1. GeSiN$_{2}$S (space group P$\bar{1}$, No. 2): r2SCAN+rVV10 net moment 0.0 μB per atom
2. RuV2O7 (space group C2/m): r2SCAN+rVV10 net moment 0.0 μB per atom
3. MgTiWO$_{6}$ (space group P3, No. 143): r2SCAN meta-GGA energy of formation -2.8 eV per atom
4. (210)-oriented CaMgCu$_{4}$ surface (space group F$\bar{4}$3m, No. 216): r2SCAN meta-GGA surface energy 1.2 J/m²
5. NiIrSbO$_{6}$ (space group P4$_{2}$nm, No. 102): r2SCAN+U largest atomic moment 1.67 μB, magnetisation 0.00 T, lead of parallel spins over the best other order -55 meV per magnetic atom
6. TiVO$_{4}$(NO$_{3}$) (space group Pmmn, No. 59): r2SCAN+rVV10 calculated band gap 2.5 eV
7. Fe$_{3}$ScO$_{6}$ (space group R$\bar{3}$, No. 148): HSE06 hybrid DFT volume 10 Å³ per atom
8. NaSrNb$_{3}$Te$_{3}$O$_{18}$ (space group P$\bar{3}$m1, No. 164): DFT (PBEsol) shear modulus 83.5 GPa, Young's modulus 195 GPa
9. Bi6IrO12 (space group R-3): r2SCAN meta-GGA bulk modulus 128 GPa
10. TaVC$_{2}$ (space group R$\bar{3}$m, No. 166), spin-paired calculation: r2SCAN meta-GGA energy of formation -0.6 eV per atom
11. YSnVS$_{5}$ (space group P2$_{1}$/m, No. 11): r2SCAN+rVV10 calculated band gap 0.4 eV
12. AgMoPO4F2 (space group P-1): r2SCAN+rVV10 (remark: the magnetic order is undecided) largest atomic moment 0.60 μB, magnetisation 0.06 T, size of the spin polarisation at Fermi level 49 %, lead of parallel spins over the best other order -1 meV per magnetic atom
13. Sc2Ge5 (space group Imma): r2SCAN meta-GGA volume 21 Å³ per atom
14. (100)-oriented Y$_{2}$CrNiSi$_{4}$ surface (space group Pmmn, No. 59): r2SCAN meta-GGA work function 4.2 eV
15. (001)-oriented orthorhombic MnGeN$_{2}$ surface: r2SCAN meta-GGA (remark: may be polar) surface energy 1.7 J/m²
16. Cu$_{5}$Si$_{2}$ (space group P4/mmm, No. 123): r2SCAN meta-GGA net moment 0.0 μB per atom